{"formula": "RuMgSi4", "sg": "Fmmm", "case": "neutral interstitial Si, calculated in a cell of 24 atoms", "xc": "DFT-PBEsol", "remark": "doubtful: the cell, or its vacuum, may be too small for this result", "density of states within about 0.4 eV of the Fermi energy [states/eV per atom]": 0.243}
{"formula": "Ni3Fe3Mn2", "sg": "P4mm", "xc": "DFT-PBEsol", "remark": "doubtful", "density of states within about 0.4 eV of the Fermi energy [states/eV per atom]": 1.066, "electron spin polarization in an energy window around E_F [%]": 32.19}
{"formula": "Ir3VCa2", "sg": "P63/mmc", "case": "Ti-on-vanadium substitution, 1 out of 6", "xc": "DFT-HSE06", "density of states within about 0.4 eV of the Fermi energy [states/eV per atom]": 0.505}
{"formula": "Fe3ZrGe2", "sg": "P63/mmc", "case": "neutral Ge monovacancy, calculated in a cell of 36 atoms", "xc": "DFT-PBEsol", "density of states within about 0.4 eV of the Fermi energy [states/eV per atom]": 0.737, "electron spin polarization in an energy window around E_F [%]": -16.74, "net spin magnetic moment per cell [μ_B]": 27.95, "highest spin moment of any atom [μ_B]": 2.555}
{"formula": "Al4Cu4WTa3", "sg": "Cm", "case": "Nb-on-Ta substitution (next to 7 Al, 5 Cu, 1 Ta and 3 W), 1 out of 9", "xc": "optPBE-vdW", "density of states within about 0.4 eV of the Fermi energy [states/eV per atom]": 0.428}
{"formula": "TaCrGaC", "sg": "P-3m1", "xc": "HISS", "density of states within about 0.4 eV of the Fermi energy [states/eV per atom]": 0.324}
{"formula": "AgPd3Ca2Sb4", "sg": "C222", "xc": "DFT-PBEsol", "density of states within about 0.4 eV of the Fermi energy [states/eV per atom]": 0.388}
{"formula": "NiLaO3", "sg": "Imma", "case": "Mg-on-Ni substitution, 1 out of 8", "xc": "DFT-PBEsol", "density of states within about 0.4 eV of the Fermi energy [states/eV per atom]": 0.311, "electron spin polarization in an energy window around E_F [%]": -5.93, "highest spin moment of any atom [μ_B]": 0.175}
{"formula": "Mg2NiAu4", "sg": "I4/mmm", "case": "neutral Ni vacancy, 28-atom cell", "xc": "DFT-r2SCAN", "density of states within about 0.4 eV of the Fermi energy [states/eV per atom]": 0.372}
{"formula": "NiAg2Sr2O2Se2", "sg": "I4/mmm", "xc": "DFT-r2SCAN", "density of states within about 0.4 eV of the Fermi energy [states/eV per atom]": 0.143, "electron spin polarization in an energy window around E_F [%]": -66.63, "highest spin moment of any atom [μ_B]": 1.487}
{"formula": "TiNb2C3", "sg": "C2/m", "xc": "TM", "density of states within about 0.4 eV of the Fermi energy [states/eV per atom]": 0.337}
{"formula": "PdTi10Sb5", "sg": "C2", "xc": "r2SCAN+D3(BJ)-ATM", "density of states within about 0.4 eV of the Fermi energy [states/eV per atom]": 0.842}
{"formula": "AlTi2C", "sg": "R-3m", "xc": "mTASK", "density of states within about 0.4 eV of the Fermi energy [states/eV per atom]": 0.331}
{"formula": "AlB2", "sg": "P6/mmm", "case": "Pt-on-Al substitution, 1 out of 24", "xc": "GAM", "density of states within about 0.4 eV of the Fermi energy [states/eV per atom]": 0.131}
{"formula": "Li2Cd2Ti", "sg": "P4/m", "xc": "DFT-r2SCAN", "density of states within about 0.4 eV of the Fermi energy [states/eV per atom]": 0.482, "electron spin polarization in an energy window around E_F [%]": 31.23, "highest spin moment of any atom [μ_B]": 1.443}
{"formula": "Al6CoSi2", "sg": "P31m", "xc": "rMS-RPBEl", "density of states within about 0.4 eV of the Fermi energy [states/eV per atom]": 0.259}
{"formula": "Hf5ScN6", "sg": "C2/m", "case": "neutral Sc antisite on the Hf site (site 2 of 3), calculated in a cell of 36 atoms", "xc": "DFT-HSE06", "density of states within about 0.4 eV of the Fermi energy [states/eV per atom]": 0.245}
{"formula": "TaNbMo6", "sg": "P4/mmm", "case": "Hf substituting for Nb, 1 in 4", "xc": "DFT-PBEsol", "density of states within about 0.4 eV of the Fermi energy [states/eV per atom]": 0.551}
{"formula": "Zn3Zr2", "sg": "P4/mbm", "xc": "DFT-PBEsol", "density of states within about 0.4 eV of the Fermi energy [states/eV per atom]": 0.511}
{"formula": "orthorhombic Cu2GeSe3", "sg": "Imm2", "case": "Bi-on-Cu substitution, 1 out of 10", "xc": "r2SCAN+D3(BJ)+SOC", "remark": "doubtful: the average over energy may be far from the value at the Fermi level itself, and can even change the other way", "density of states within about 0.4 eV of the Fermi energy [states/eV per atom]": 0.222}
{"formula": "Rh3IrMg4", "sg": "R-3m", "case": "neutral Ir monovacancy, calculated in a cell of 32 atoms", "xc": "WC", "density of states within about 0.4 eV of the Fermi energy [states/eV per atom]": 0.801}
{"formula": "BiY6P2Te3", "sg": "P-1", "xc": "DFT-r2SCAN", "density of states within about 0.4 eV of the Fermi energy [states/eV per atom]": 0.322}
{"formula": "Al6Cu2Mo", "sg": "P-3m1", "xc": "DFT-r2SCAN", "density of states within about 0.4 eV of the Fermi energy [states/eV per atom]": 0.377}
{"formula": "IrFeRuSi", "sg": "F-43m", "xc": "DFT-HSE06", "density of states within about 0.4 eV of the Fermi energy [states/eV per atom]": 0.421, "electron spin polarization in an energy window around E_F [%]": -28.55, "highest spin moment of any atom [μ_B]": 3.604}